compound	symmetry	case	functional	remark	isotropic ¹³⁹La hyperfine coupling a [MHz]	axial ¹³⁹La hyperfine coupling b (A∥ = a + 2b) [MHz]
hexagonal lanthanum oxide	P-3m1, No. 164	F_O-Hf_La associate, charge -1, spin 1/2, on the O site with 6 La at a mean 2.73 Å, about C1 symmetry, nucleus: La with 7 O at 2.32 to 2.73 Å, 3.85 Å from the atom with the most spin	DD-PBE0 on HSE06 geometries	the cell is far too small for this state; the isotropic part lacks core polarization	25.1	-0.41